At the r²SCAN level, orthorhombic Ba4SrAs4 (Cmce) shows a K0 of 36 GPa.
According to r²SCAN, Lu4Te5 (P63/mmc) has a cell volume per atom of 31.2 Å³ per atom.